Simulation summary

Formula & System & Functional & Remark & Result \\
\hline
amorphous SiO$_2$ with a surface OH density of 4.1 nm⁻² & etch step (*O)3SiF + NH3(g) → (*O)2SiF(NH2) + *OH (NH3 breaking the Si-O back bond), Si center, neighbors before reaction F (1.58 Å), O (1.60 Å), O (1.61 Å) and O (1.63 Å), scission of the 1.61 Å bond, 1.45 nm² cell & transition-state theory on HSE06-D3(BJ)//r²SCAN+rVV10 with a ωB97M-V cluster correction & r2SCAN+rVV10 missed its lab check on barriers; a higher saddle may lie on the way; one patch of a glass that a learned potential made; one site of one small amorphous model; the reference surface relaxed to a lower form; the surface is metastable, as it has a lower form & common logarithm of the rate in s⁻¹ per empty site for crossing the barrier from the gas at 1 Torr and 25 °C -6.8; common logarithm of the rate in s⁻¹ per empty site for crossing the barrier from the gas at 1 Torr and 250 °C -3.2; common logarithm of the rate in s⁻¹ per empty site for crossing the barrier from the gas at 1 Torr and 600 °C -1.2; log base 10 of the per-second reaction rate constant of the adsorbed species at 25 °C -6.2; log base 10 of the per-second reaction rate constant of the adsorbed species at 250 °C 1.5; log base 10 of the per-second reaction rate constant of the adsorbed species at 600 °C 5.5 \\
otherwise H-passivated Si(110) surface & reaction GeH3Cl(g) → GeH3* + Cl* (dissociative adsorption) at two bonded surface atoms (bare Si and bare Si), 1.25 nm² simulation cell & transition-state theory on HSE06-D3(BJ)//r²SCAN+rVV10 with a ωB97M-V cluster correction & r2SCAN+rVV10 missed its lab check on barriers & lg(r/s⁻¹) per free surface site, gas → TS, 1 Torr, 400 °C 4.5; lg(r/s⁻¹) per free surface site, gas → TS, 1 Torr, 600 °C 3.9; lg(r/s⁻¹) per free surface site, gas → TS, 1 Torr, 800 °C 3.5; lg(r/s⁻¹) per free surface site, gas → TS, 1 Torr, 1000 °C 3.3; log10[k(400 °C)/s⁻¹], starting from the adsorbed state 11.1; log10[k(600 °C)/s⁻¹], starting from the adsorbed state 11.4 \\